Calculated properties

In2ZrBr6 (Fm-3m) by r2SCAN+rVV10 -> net moment 0.0 μB/atom
CsNaCoI4 (#82) by r2SCAN+rVV10 -> net moment 0.4 μB/atom
Au3TaS4 (#215) by r2SCAN -> net moment 0.0 μB/atom
Cu3O4 (#12) by r2SCAN+rVV10 -> net moment 0.0 μB/atom